| compound | space group | case | functional | remark | vertical absorption energy for exciting an electron from the defect at charge -2 to the conduction band [eV] |
|---|---|---|---|---|---|
| ordered Hf0.5Zr0.5O2 | Pc | Y–vacancy complex (Y(Zr)–V(O)), O site, CN = 1 Hf + 2 Zr, ⟨d⟩ = 2.11 Å, M = 0 μB (q = -1) and 1 μB (q = -2), metastable geometry for q = -1 | HSE | one charge is never the lowest (negative U); the pair isn't bound at some charges; such energies were too low in their lab check | 1.19 |